{"compound": "melt-quenched amorphous Ga₂O₃-SiO₂-WO₃ (35.1 mol% Ga₂O₃ and 27 mol% WO₃, balance SiO₂)", "method": "r²SCAN", "remark": "a learned potential made the glass", "static dielectric constant": 7.55}
{"compound": "melt-quenched amorphous Ga₁₅Ge₂₀Se₃₅Te₃₀", "method": "r²SCAN", "remark": "a learned potential made the glass", "static dielectric constant": 16.8}
{"compound": "melt-quenched amorphous La₂O₃-HfO₂-PbO (33.3 mol% La₂O₃ and 10.7 mol% PbO, balance HfO₂)", "method": "r²SCAN", "remark": "a learned potential made the glass", "static dielectric constant": 23.4}
{"compound": "amorphous Si86Al14 oxide", "method": "r²SCAN", "remark": "a learned potential made the glass", "static dielectric constant": 4.11}
{"compound": "melt-quenched amorphous Hf₀.₈La₀.₂O₁.₉", "method": "r²SCAN", "remark": "a learned potential made the glass", "static dielectric constant": 21.2}
{"compound": "melt-quenched amorphous Nb₂O₅-doped TiO₂ (19 mol% Nb₂O₅)", "method": "r²SCAN", "remark": "a learned potential made the glass", "static dielectric constant": 28.3}
{"compound": "amorphous Hf66Ti19Zr15 oxide", "method": "r²SCAN", "remark": "a learned potential made the glass", "static dielectric constant": 23.1}